Task: estimate the HSE06 result for monoclinic PdSeO4 (C2/c) (temperature: 300).
Answer: highest principal lattice thermal conductivity at 300 K from the Peierls–Boltzmann equation with the HSE06 hybrid functional 8.68 W/(m·K), orientation-averaged phonon thermal conductivity at 300 K excluding phonon-isotope scattering (BTE with the HSE06 hybrid functional) 6.31 W/(m·K), relative weight of the four-phonon channel in the scattering of phonons that carry heat, from HSE06-based Boltzmann transport at 300 K 35.4 %, phonon mean free path at which the normalized cumulative κ_L reaches 0.5 (BTE with HSE06, T = 300 K) 41.8 nm, κ_lat (a axis, 300 K, HSE06 BTE) 8.05 W/(m·K) and b-axis lattice thermal conductivity at 300 K (HSE06, phonon BTE) 3.47 W/(m·K)